r2SCAN+rVV10 run on α-cristobalite SiO2(101) with a single-silanol density of 4.9 nm⁻², band of the O-H stretch of weakly hydrogen-bonded OH bonded to Si (the lower in wavenumber of 2 such; one mode per cell) at the reacting site before the step O-SiMe3* + ZrCl4 → O-ZrCl3* + SiMe3Cl (earlier: SiMe3(NMe2) binds at O-H and loses NMe2 as HNMe2), 1.6 nm² cell (remark: not checked against measurements) finished: IIR per cell (E ⊥ surface) = 15 km/mol